Crystal & Symmetry & Functional & Result & expt. \\
\hline
Os2BaO6 & P-31m, #162 & r2SCAN shifted to the HSE06 gap & long-wavelength refractive index 2.42; high-frequency dielectric constant 5.86; index of refraction at 589 nm 2.81; birefringence in the long-wavelength limit 0.548; double refraction for 589 nm light 0.908; E_onset (direct absorption, α = 1/μm) 2.51 eV & - \\
RhMgY2O6 & R3, #146 & r2SCAN shifted to the HSE06 gap & long-wavelength refractive index 2.32; high-frequency dielectric constant 5.37; index of refraction at 589 nm 2.09; birefringence in the long-wavelength limit 0.275; double refraction for 589 nm light 1.098; E_onset (direct absorption, α = 1/μm) 1.67 eV & - \\
thenardite-type cadmium orthosilicate & - & r2SCAN shifted to the HSE06 gap & long-wavelength refractive index 1.86; high-frequency dielectric constant 3.44; index of refraction at 589 nm 1.89; birefringence in the long-wavelength limit 0.053; double refraction for 589 nm light 0.056; Abbe's number 35 & size of the birefringence 0.014 (at 589 nm) \\
FeSb2O3Br2 & P-1 & r2SCAN+U+rVV10 shifted to the HSE06 gap & long-wavelength refractive index 2.19; high-frequency dielectric constant 4.81; index of refraction at 589 nm 2.31; birefringence in the long-wavelength limit 0.234; double refraction for 589 nm light 0.309; Abbe's number 13 & - \\
Sr5Ti2N6 & C2/c & r2SCAN shifted to the HSE06 gap & long-wavelength refractive index 2.29; high-frequency dielectric constant 5.23; index of refraction at 589 nm 2.43; birefringence in the long-wavelength limit 0.038; double refraction for 589 nm light 0.044; E_onset (direct absorption, α = 1/μm) 2.91 eV & - \\
TiPaKO5 & C2/c, #15 & r2SCAN shifted to the HSE06 gap & long-wavelength refractive index 1.87; high-frequency dielectric constant 3.51; index of refraction at 589 nm 1.91; birefringence in the long-wavelength limit 0.050; double refraction for 589 nm light 0.054; Abbe's number 34 & - \\
ZnLi2Ge & F-43m, #216 & r2SCAN shifted to the HSE06 gap & long-wavelength refractive index 4.38; high-frequency dielectric constant 19.2; index of refraction at 589 nm 5.46; E_onset (direct absorption, α = 1/μm) 1.38 eV; calculated onset–gap separation (E_onset − E_gap) 1.02 eV; E_onset (direct absorption, α = 10/μm) 1.59 eV & - \\
ThCmO4 & I41/amd, #141 & r2SCAN shifted to the HSE06 gap & long-wavelength refractive index 2.40; high-frequency dielectric constant 5.77; index of refraction at 589 nm 2.54; birefringence in the long-wavelength limit 0.034; double refraction for 589 nm light 0.242; E_onset (direct absorption, α = 1/μm) 1.51 eV & - \\
UCu2K2Se4 & C2/m, #12 & r2SCAN+rVV10 shifted to the HSE06 gap & long-wavelength refractive index 2.51; high-frequency dielectric constant 6.29; index of refraction at 589 nm 2.97; birefringence in the long-wavelength limit 0.317; double refraction for 589 nm light 0.805; E_onset (direct absorption, α = 1/μm) 1.98 eV & - \\
VCsH2Br8 & P-1, #2 & r2SCAN+rVV10 shifted to the HSE06 gap & long-wavelength refractive index 2.49; high-frequency dielectric constant 6.21; index of refraction at 589 nm 2.46; birefringence in the long-wavelength limit 0.242; double refraction for 589 nm light 0.536; E_onset (direct absorption, α = 1/μm) 1.37 eV & - \\
CdHg2SeS2 & Cmc21, #36 & r2SCAN+rVV10 shifted to the HSE06 gap & long-wavelength refractive index 2.78; high-frequency dielectric constant 7.70; index of refraction at 589 nm 2.73; birefringence in the long-wavelength limit 0.012; double refraction for 589 nm light 0.022; E_onset (direct absorption, α = 1/μm) 0.87 eV & - \\
Ac2ZrP2N6 & R-3m & r2SCAN shifted to the HSE06 gap & long-wavelength refractive index 2.51; high-frequency dielectric constant 6.32; index of refraction at 589 nm 2.63; birefringence in the long-wavelength limit 0.089; double refraction for 589 nm light 0.089; Abbe's number 18 & - \\
PuSr3Ba3O8 & R-3m, #166 & r2SCAN shifted to the HSE06 gap & long-wavelength refractive index 1.82; high-frequency dielectric constant 3.32; index of refraction at 589 nm 1.85; birefringence in the long-wavelength limit 0.040; double refraction for 589 nm light 0.050; Abbe's number 33 & - \\
Ba2BN2Cl & I4132 & r2SCAN shifted to the HSE06 gap & long-wavelength refractive index 1.93; high-frequency dielectric constant 3.74; index of refraction at 589 nm 1.99; Abbe's number 24; E_onset (direct absorption, α = 1/μm) 4.19 eV; calculated onset–gap separation (E_onset − E_gap) 0.30 eV & - \\
MnSO3 & R-3 & r2SCAN+U shifted to the HSE06 gap & long-wavelength refractive index 1.78; high-frequency dielectric constant 3.18; index of refraction at 589 nm 1.81; birefringence in the long-wavelength limit 0.005; double refraction for 589 nm light 0.005; Abbe's number 43 & - \\
Tl2GeSe3 & P-1 & r2SCAN+rVV10 shifted to the HSE06 gap & long-wavelength refractive index 2.92; high-frequency dielectric constant 8.54; index of refraction at 589 nm 3.54; birefringence in the long-wavelength limit 0.276; double refraction for 589 nm light 0.473; E_onset (direct absorption, α = 1/μm) 1.90 eV & - \\